DFT results

a C dangling bond (backed by three Si) near the interface of nitrided SiO2 on 4H-SiC(11-20) (0.8 Å into the 4H-SiC from interface 2) was studied in HISS (remark: one site in one model; the same calculation in HSE06 failed its lab check), where its ε(0/-1) − E$_{VBM}$, 4H-SiC equals 2.18 eV.